Simulation summary

Crystal; Space group; Case; Theory; Remark; Result; measured
Al5As7In3P; Pm; neutral As-on-In antisite defect (site 2 of 3), periodic cell with 32 atoms; SCAN; -; "calculated widest gap near the Fermi level 0.255 eV; calculated gap between filled and empty levels 0.255 eV"; -
BeTe; F-43m; S-on-Te substitution, with 12.5% sulfur; DSH; -; "calculated widest gap near the Fermi level 2.795 eV; calculated gap between filled and empty levels 2.795 eV"; undoped BeTe (F-43m): band gap 2.8 eV
α-quartz SiO2; P3221; Nb substituting for Si, 1 in 9; r2SCAN0; doubtful; calculated widest gap near the Fermi level 3.990 eV; undoped SiO2 (α-quartz, P3121): band gap 8.9 eV
HfO5W; Pm; -; PBEsol; -; "calculated widest gap near the Fermi level 1.521 eV; calculated gap between filled and empty levels 1.521 eV"; -
Al3AsInSb3; Pm; Ga-on-Al substitution (next to 1 As and 3 Sb), 1 of 12 replaced; GW (G₀W₀@r2SCAN); -; "calculated widest gap near the Fermi level 0.869 eV; calculated gap between filled and empty levels 0.869 eV"; -
Ge2Si4Sn; Imm2; neutral Si-on-Ge antisite defect (next to 2 Ge and 2 Sn), periodic cell with 28 atoms; HSEsol; -; "calculated widest gap near the Fermi level 0.582 eV; calculated gap between filled and empty levels 0.582 eV"; -
Pb3Sn2SeTe4; Cm; As substituting for Te (site 2 of 4), 1 in 12; HSE06; -; "calculated widest gap near the Fermi level 0.455 eV; calculated gap between filled and empty levels 0.000 eV"; -
La5AgS8; I-4; neutral Ag-on-La antisite (site 2 of 2), 28-atom cell; BLYP; -; "calculated widest gap near the Fermi level 1.303 eV; calculated gap between filled and empty levels 0.129 eV"; -
Ba2FeLaO6; Fm-3m; Sc-on-La substitution, 1 of 4 replaced; evGW@r2SCAN; -; "calculated widest gap near the Fermi level 1.745 eV; calculated gap between filled and empty levels 1.745 eV"; -
orthorhombic perovskite BaO3Ti; -; Cr-on-Ti substitution, 1 of 8 replaced; AK13; -; "calculated widest gap near the Fermi level 1.300 eV; calculated gap between filled and empty levels 0.534 eV"; undoped BaO3Ti (tetragonal, P4mm): band gap 3.2 eV
FeNbO4; C2/m; S substituting for O (site 2 of 4), 1 in 24; HLE16; not the ground state; "calculated widest gap near the Fermi level 0.482 eV; calculated gap between filled and empty levels 0.482 eV"; undoped FeNbO4 (phase not stated): optical gap 2.05 eV (indirect, photoelectrolysis quantum efficiency)
3R-AgInO2; -; -; HSE06; -; "calculated widest gap near the Fermi level 1.626 eV; calculated gap between filled and empty levels 1.626 eV"; band gap 2.0 eV